- β-MoGe<sub>2</sub> (space group #139), without spin polarization: r²SCAN+rVV10 energy of formation -0.14 eV/atom
- CrZn3P4 (space group I-42m): r²SCAN+rVV10 energy of formation -0.03 eV/atom
- HfC<sub>2</sub>O<sub>5</sub> (space group #1): r²SCAN+rVV10 energy of formation -2.13 eV/atom
- Li2Nb2Fe3CoP4 (space group P-42m): r2SCAN volume 13.1 Å³/atom
- 6H-SiC (space group P63mc): HSE06 calculated least direct gap 4.12 eV; vs observed: SiC (3C, F-43m): smallest direct gap = 6.0 eV (298 K)
- Fe6BeGa (space group P4/mmm): PBEsol bulk modulus 173 GPa
- nickel aluminum silicide Ni<sub>2</sub>AlSi (space group #123): r2SCAN shear modulus 80.7 GPa, Young's modulus 213 GPa
- CsRuO₂ (space group I-42d, No. 122): HSE06 calculated band gap 0.00 eV